Simulation summary

formula	case	functional	remark	shortest edge of the pseudocubic cell [Å]	middle edge of the pseudocubic cell [Å]	longest edge of the pseudocubic cell [Å]
antipolar o-Hf0.5Zr0.5O2 (Pbca) doped with 3.12 cat.% Sc and with H on 1.56% of the anion sites	fully relaxed Zr16Hf15ScO63H supercell, one special quasi-random structure	PBEsol	not checked against measurements	5.005	5.060	5.229
antipolar orthorhombic (Pbca) ZrO2 with Ge on 6.25% of the cation sites and Ti on 6.25% of the cation sites	stress-free, one quasi-random Zr28Ge2Ti2O64 cell	LDA	not checked against measurements	4.948	5.003	5.170
monoclinic (P21/c) HfO2 with Si on 6.25% of the cation sites and Sn on 6.25% of the cation sites	stress-free, one quasi-random Hf28Si2Sn2O64 cell	r²SCAN+rVV10	not checked against measurements	5.072	5.086	5.337
HfO2:Ca (Pca2₁, 6.25% cation-site substitution, 3.12% of O sites vacant for charge balance)	in-plane lattice fixed to the polar phase's (111) plane at +2% biaxial strain, most stable orientation of this phase, one Hf30Ca2O62 special quasirandom structure	r2SCAN	not checked against measurements	5.077	5.131	5.297
monoclinic (P21/c) Hf0.5Zr0.5O2 with Ta on 12.5% of the cation sites and N on 6.25% of the anion sites	stress-free, one quasi-random Hf14Zr14Ta4O60N4 cell	LDA	not checked against measurements	5.054	5.133	5.232
ZrO2:Lu (Pca2₁, 6.25% cation-site substitution, 1.56% of O sites vacant for charge balance)	in-plane lattice fixed to the polar phase's (111) plane at 0% biaxial strain, most stable orientation of this phase, one Zr30Lu2O63 special quasirandom structure	r²SCAN+rVV10	not checked against measurements	5.070	5.112	5.270
La/Ta co-doped tetragonal Hf0.5Zr0.5O2 (P42/nmc) with 6.25% La and 6.25% Ta on the cation sites	in-plane lattice fixed to the polar phase's (001) plane at +2% biaxial strain, most stable orientation of this phase, one Hf14Zr14La2Ta2O64 special quasirandom structure	r²SCAN+rVV10	not checked against measurements; the tetragonal cell is distorted, and is tetragonal only on average	5.155	5.180	5.378
t-phase Hf0.25Zr0.75O2 (P42/nmc) with 6.25% Sr (cation-site basis) and 3.12% compensating O vacancies (O-site basis)	fully relaxed Zr23Hf7Sr2O62 supercell, one special quasi-random structure	HSE06	not checked against measurements; the tetragonal cell is distorted, and is tetragonal only on average; nearer to cubic than to tetragonal	5.124	5.135	5.153
Si:Hf0.25Zr0.75O2 in the antipolar Pbca phase, 6.25 cation% Si	fully relaxed Zr23Hf7Si2O64 supercell, one special quasi-random structure	r²SCAN+rVV10	not checked against measurements	5.005	5.072	5.209
Si,Ti co-doped antipolar orthorhombic Pbca HfO2 with 3.12% Si and 3.12% Ti on the cation sites	fully relaxed Hf30SiTiO64 supercell, one special quasi-random structure	r²SCAN+rVV10	not checked against measurements	4.972	5.038	5.193
Hf0.5Zr0.5O2 + 3.12 at.% Ba (cation basis), orthorhombic Pbca, antipolar, with 1.56% of O sites empty to balance the dopant charge	in-plane lattice fixed to the polar phase's (001) plane at +2% biaxial strain, most stable orientation of this phase, one Zr16Hf15BaO63 special quasirandom structure	r2SCAN	not checked against measurements	4.966	5.156	5.394
Ba-Mo co-doped m-HfO2 (P21/c), 3.12 cat% Ba and 3.12 cat% Mo	fully relaxed Hf30BaMoO64 supercell, one special quasi-random structure	LDA	not checked against measurements	5.066	5.164	5.201
Hf0.5Zr0.5O2:Mg (Pca2₁, 3.12% cation-site substitution, 1.56% of O sites vacant for charge balance)	in-plane lattice fixed to the polar phase's (001) plane at +1% biaxial strain, most stable orientation of this phase, one Zr16Hf15MgO63 special quasirandom structure	r²SCAN+rVV10	not checked against measurements	5.015	5.088	5.294
non-polar orthorhombic (Pbcn) ZrO2 with Sc on 12.5% of the cation sites and W on 6.25% of the cation sites	stress-free, one quasi-random Zr26Sc4W2O64 cell	PBEsol	not checked against measurements	4.951	5.187	5.677
antipolar o-ZrO2 (Pbca) doped with 3.12 cat.% Sc and with H on 1.56% of the anion sites	fully relaxed Zr31ScO63H supercell, one special quasi-random structure	r²SCAN+rVV10	not checked against measurements	5.031	5.085	5.255
antipolar orthorhombic (Pbca) Hf0.25Zr0.75O2 with Ti on 6.25% of the cation sites	stress-free, one quasi-random Zr23Hf7Ti2O64 cell	LDA	not checked against measurements	4.957	5.008	5.186
antipolar orthorhombic (Pbca) ZrO2 with La on 6.25% of the cation sites and compensating vacancies on 1.56% of the O sites	clamped to the polar phase's (111) plane at -2% biaxial strain, in its own lowest orientation, one quasi-random Zr30La2O63 cell	LDA	not checked against measurements	4.979	5.033	5.199
(Sc,P)-codoped HfO2 in the non-polar Pbcn phase, with Sc on 3.12% and P on 3.12% of cation sites	fully relaxed Hf30ScPO64 supercell, one special quasi-random structure	PBEsol	not checked against measurements	4.902	5.157	5.708
Al/V co-doped tetragonal ZrO2 (P42/nmc) with 3.12% Al and 3.12% V on the cation sites	fully relaxed Zr30AlVO64 supercell, one special quasi-random structure	LDA	not checked against measurements	5.020	5.034	5.098
Mg/Mo co-doped tetragonal HfO2 (P42/nmc) with 3.12% Mg and 3.12% Mo on the cation sites	fully relaxed Hf30MgMoO64 supercell, one special quasi-random structure	r²SCAN+rVV10	not checked against measurements	5.049	5.050	5.178
Ti:Hf0.5Zr0.5O2 in the antipolar Pbca phase, 12.5 cation% Ti	in-plane lattice fixed to the polar phase's (111) plane at +2% biaxial strain, most stable orientation of this phase, one Hf14Zr14Ti4O64 special quasirandom structure	LDA	not checked against measurements	4.974	5.020	5.207
HfO2:Be (Pca2₁, 3.12% cation-site substitution, 1.56% of O sites vacant for charge balance)	in-plane lattice fixed to the polar phase's (111) plane at -2% biaxial strain, most stable orientation of this phase, one Hf31BeO63 special quasirandom structure	r²SCAN+rVV10	not checked against measurements	4.989	4.993	5.189
orthorhombic Pbca (antipolar) Hf0.5Zr0.5O2 doped with Si at a 6.25% cation-site fraction and made O-deficient by uncompensated vacancies on 1.56% of O sites	fully relaxed Hf15Zr15Si2O63 supercell, one special quasi-random structure	PBEsol	not checked against measurements	4.991	5.045	5.190
Y-Mo co-doped m-Hf0.5Zr0.5O2 (P21/c), 12.5 cat% Y and 6.25 cat% Mo	fully relaxed Hf13Zr13Y4Mo2O64 supercell, one special quasi-random structure	r²SCAN+rVV10	not checked against measurements	5.134	5.233	5.279